compound & symmetry & functional & result \\
\hline
Ti$_4$O$_5$ & #87 & r²SCAN+U & one-dimensional r.m.s. amplitude of vibration of titanium atoms at 0 K 0.039 Å; one-dimensional r.m.s. amplitude of vibration of oxygen atoms at 0 K 0.052 Å \\
Li$_2$TaO$_3$ & #70 & r²SCAN & one-dimensional r.m.s. amplitude of vibration of lithium atoms at 0 K 0.095 Å; one-dimensional r.m.s. amplitude of vibration of tantalum atoms at 0 K 0.027 Å; one-dimensional r.m.s. amplitude of vibration of oxygen atoms at 0 K 0.054 Å \\
AgCrF$_4$ & #14 & r²SCAN+U & one-dimensional r.m.s. amplitude of vibration of silver atoms at 0 K 0.064 Å; one-dimensional r.m.s. amplitude of vibration of chromium atoms at 0 K 0.039 Å; one-dimensional r.m.s. amplitude of vibration of fluorine atoms at 0 K 0.065 Å \\
ScPS4 & P-1 & r²SCAN+rVV10 & one-dimensional r.m.s. amplitude of vibration of scandium atoms at 0 K 0.050 Å; one-dimensional r.m.s. amplitude of vibration of phosphorus atoms at 0 K 0.048 Å; one-dimensional r.m.s. amplitude of vibration of sulfur atoms at 0 K 0.055 Å \\
BaAlF$_6$ & #166 & r²SCAN & one-dimensional r.m.s. amplitude of vibration of barium atoms at 0 K 0.041 Å; one-dimensional r.m.s. amplitude of vibration of aluminum atoms at 0 K 0.052 Å; one-dimensional r.m.s. amplitude of vibration of fluorine atoms at 0 K 0.071 Å \\
scheelite-type KReO$_4$ & - & r²SCAN & one-dimensional r.m.s. amplitude of vibration of potassium atoms at 0 K 0.062 Å; one-dimensional r.m.s. amplitude of vibration of rhenium atoms at 0 K 0.038 Å; one-dimensional r.m.s. amplitude of vibration of oxygen atoms at 0 K 0.069 Å \\
KFe(HPO3)2 & P63mc & r²SCAN+U & one-dimensional r.m.s. amplitude of vibration of potassium atoms at 0 K 0.065 Å; one-dimensional r.m.s. amplitude of vibration of iron atoms at 0 K 0.042 Å; one-dimensional r.m.s. amplitude of vibration of hydrogen atoms at 0 K 0.128 Å; one-dimensional r.m.s. amplitude of vibration of phosphorus atoms at 0 K 0.044 Å; one-dimensional r.m.s. amplitude of vibration of oxygen atoms at 0 K 0.067 Å \\
CoP$_2$O$_6$ & #15 & r²SCAN+U & one-dimensional r.m.s. amplitude of vibration of cobalt atoms at 0 K 0.041 Å; one-dimensional r.m.s. amplitude of vibration of phosphorus atoms at 0 K 0.041 Å; one-dimensional r.m.s. amplitude of vibration of oxygen atoms at 0 K 0.060 Å \\
ordered Sn$_{0.75}$Ge$_{0.25}$O$_2$ & #71 & r²SCAN & one-dimensional r.m.s. amplitude of vibration of tin atoms at 0 K 0.029 Å; one-dimensional r.m.s. amplitude of vibration of germanium atoms at 0 K 0.033 Å; one-dimensional r.m.s. amplitude of vibration of oxygen atoms at 0 K 0.052 Å \\
TlMnF$_4$ & #15 & r²SCAN+U & one-dimensional r.m.s. amplitude of vibration of thallium atoms at 0 K 0.046 Å; one-dimensional r.m.s. amplitude of vibration of manganese atoms at 0 K 0.042 Å; one-dimensional r.m.s. amplitude of vibration of fluorine atoms at 0 K 0.071 Å \\
NiGe$_3$P$_4$ & #121 & r²SCAN & one-dimensional r.m.s. amplitude of vibration of nickel atoms at 0 K 0.041 Å; one-dimensional r.m.s. amplitude of vibration of germanium atoms at 0 K 0.040 Å; one-dimensional r.m.s. amplitude of vibration of phosphorus atoms at 0 K 0.046 Å \\
YCo$_2$Ge$_2$ & #139 & r²SCAN & one-dimensional r.m.s. amplitude of vibration of yttrium atoms at 0 K 0.039 Å; one-dimensional r.m.s. amplitude of vibration of cobalt atoms at 0 K 0.040 Å; one-dimensional r.m.s. amplitude of vibration of germanium atoms at 0 K 0.038 Å \\
MgCoGe$_2$O$_6$ & #2 & r²SCAN+U & one-dimensional r.m.s. amplitude of vibration of magnesium atoms at 0 K 0.051 Å; one-dimensional r.m.s. amplitude of vibration of cobalt atoms at 0 K 0.040 Å; one-dimensional r.m.s. amplitude of vibration of germanium atoms at 0 K 0.034 Å; one-dimensional r.m.s. amplitude of vibration of oxygen atoms at 0 K 0.054 Å \\
InGeTe$_3$ & #162 & r²SCAN+rVV10 & one-dimensional r.m.s. amplitude of vibration of indium atoms at 0 K 0.046 Å; one-dimensional r.m.s. amplitude of vibration of germanium atoms at 0 K 0.044 Å; one-dimensional r.m.s. amplitude of vibration of tellurium atoms at 0 K 0.042 Å \\
BaFeF4 & Cmc21 & r²SCAN+U & one-dimensional r.m.s. amplitude of vibration of barium atoms at 0 K 0.041 Å; one-dimensional r.m.s. amplitude of vibration of iron atoms at 0 K 0.044 Å; one-dimensional r.m.s. amplitude of vibration of fluorine atoms at 0 K 0.070 Å \\
Cu$_3$Zn(OH)$_6$Cl$_2$ & #166 & r²SCAN & one-dimensional r.m.s. amplitude of vibration of copper atoms at 0 K 0.045 Å; one-dimensional r.m.s. amplitude of vibration of zinc atoms at 0 K 0.046 Å; one-dimensional r.m.s. amplitude of vibration of oxygen atoms at 0 K 0.059 Å; one-dimensional r.m.s. amplitude of vibration of hydrogen atoms at 0 K 0.132 Å; one-dimensional r.m.s. amplitude of vibration of chlorine atoms at 0 K 0.060 Å \\
Pt6Si5 & P21/m & r²SCAN & one-dimensional r.m.s. amplitude of vibration of platinum atoms at 0 K 0.031 Å; one-dimensional r.m.s. amplitude of vibration of silicon atoms at 0 K 0.048 Å \\
BaLa$_2$Sc$_2$O$_7$ & #136 & r²SCAN & one-dimensional r.m.s. amplitude of vibration of barium atoms at 0 K 0.037 Å; one-dimensional r.m.s. amplitude of vibration of lanthanum atoms at 0 K 0.033 Å; one-dimensional r.m.s. amplitude of vibration of scandium atoms at 0 K 0.039 Å; one-dimensional r.m.s. amplitude of vibration of oxygen atoms at 0 K 0.061 Å \\
Mn2SnSe4 & Pnma & r²SCAN+rVV10 & one-dimensional r.m.s. amplitude of vibration of manganese atoms at 0 K 0.055 Å; one-dimensional r.m.s. amplitude of vibration of tin atoms at 0 K 0.040 Å; one-dimensional r.m.s. amplitude of vibration of selenium atoms at 0 K 0.045 Å \\
YSb$_5$O$_{12}$ & #166 & r²SCAN & one-dimensional r.m.s. amplitude of vibration of yttrium atoms at 0 K 0.052 Å; one-dimensional r.m.s. amplitude of vibration of antimony atoms at 0 K 0.031 Å; one-dimensional r.m.s. amplitude of vibration of oxygen atoms at 0 K 0.057 Å \\
K$_3$Ta$_3$O$_6$(BO$_3$)$_2$ & #189 & r²SCAN & one-dimensional r.m.s. amplitude of vibration of potassium atoms at 0 K 0.060 Å; one-dimensional r.m.s. amplitude of vibration of tantalum atoms at 0 K 0.027 Å; one-dimensional r.m.s. amplitude of vibration of boron atoms at 0 K 0.051 Å; one-dimensional r.m.s. amplitude of vibration of oxygen atoms at 0 K 0.062 Å \\
ordered Mg$_{0.25}$Zn$_{0.75}$F$_2$ & #8 & r²SCAN & one-dimensional r.m.s. amplitude of vibration of magnesium atoms at 0 K 0.052 Å; one-dimensional r.m.s. amplitude of vibration of zinc atoms at 0 K 0.044 Å; one-dimensional r.m.s. amplitude of vibration of fluorine atoms at 0 K 0.068 Å \\
ordered Ca$_3$BiAs$_{0.5}$P$_{0.5}$ & #14 & r²SCAN+rVV10 & one-dimensional r.m.s. amplitude of vibration of calcium atoms at 0 K 0.059 Å; one-dimensional r.m.s. amplitude of vibration of bismuth atoms at 0 K 0.040 Å; one-dimensional r.m.s. amplitude of vibration of arsenic atoms at 0 K 0.044 Å; one-dimensional r.m.s. amplitude of vibration of phosphorus atoms at 0 K 0.052 Å \\
MgZn3Se4 & P-43m & r²SCAN & one-dimensional r.m.s. amplitude of vibration of magnesium atoms at 0 K 0.059 Å; one-dimensional r.m.s. amplitude of vibration of zinc atoms at 0 K 0.049 Å; one-dimensional r.m.s. amplitude of vibration of selenium atoms at 0 K 0.043 Å \\
BaZnCr$_2$O$_8$ & #148 & r²SCAN & one-dimensional r.m.s. amplitude of vibration of barium atoms at 0 K 0.041 Å; one-dimensional r.m.s. amplitude of vibration of zinc atoms at 0 K 0.045 Å; one-dimensional r.m.s. amplitude of vibration of chromium atoms at 0 K 0.040 Å; one-dimensional r.m.s. amplitude of vibration of oxygen atoms at 0 K 0.063 Å \\
SrPdAsO$_6$ & #149 & r²SCAN & one-dimensional r.m.s. amplitude of vibration of strontium atoms at 0 K 0.042 Å; one-dimensional r.m.s. amplitude of vibration of palladium atoms at 0 K 0.031 Å; one-dimensional r.m.s. amplitude of vibration of arsenic atoms at 0 K 0.036 Å; one-dimensional r.m.s. amplitude of vibration of oxygen atoms at 0 K 0.056 Å \\
PdRhO$_2$ delafossite & - & r²SCAN & one-dimensional r.m.s. amplitude of vibration of palladium atoms at 0 K 0.037 Å; one-dimensional r.m.s. amplitude of vibration of rhodium atoms at 0 K 0.028 Å; one-dimensional r.m.s. amplitude of vibration of oxygen atoms at 0 K 0.047 Å \\
YVF5 & C2/c & r²SCAN+U & one-dimensional r.m.s. amplitude of vibration of yttrium atoms at 0 K 0.036 Å; one-dimensional r.m.s. amplitude of vibration of vanadium atoms at 0 K 0.041 Å; one-dimensional r.m.s. amplitude of vibration of fluorine atoms at 0 K 0.070 Å \\
BaIr$_2$In$_9$ & #191 & r²SCAN & one-dimensional r.m.s. amplitude of vibration of barium atoms at 0 K 0.053 Å; one-dimensional r.m.s. amplitude of vibration of iridium atoms at 0 K 0.031 Å; one-dimensional r.m.s. amplitude of vibration of indium atoms at 0 K 0.042 Å \\
SrHBr & P4/nmm & r²SCAN & one-dimensional r.m.s. amplitude of vibration of strontium atoms at 0 K 0.045 Å; one-dimensional r.m.s. amplitude of vibration of hydrogen atoms at 0 K 0.143 Å; one-dimensional r.m.s. amplitude of vibration of bromine atoms at 0 K 0.049 Å \\
Sm2Be2GeO7 & P-421m & r²SCAN & one-dimensional r.m.s. amplitude of vibration of samarium atoms at 0 K 0.031 Å; one-dimensional r.m.s. amplitude of vibration of beryllium atoms at 0 K 0.058 Å; one-dimensional r.m.s. amplitude of vibration of germanium atoms at 0 K 0.033 Å; one-dimensional r.m.s. amplitude of vibration of oxygen atoms at 0 K 0.054 Å \\
Cs2UBr6 (dicesium uranium hexabromide) & Fm-3m & r²SCAN+U & one-dimensional r.m.s. amplitude of vibration of cesium atoms at 0 K 0.059 Å; one-dimensional r.m.s. amplitude of vibration of uranium atoms at 0 K 0.038 Å; one-dimensional r.m.s. amplitude of vibration of bromine atoms at 0 K 0.062 Å \\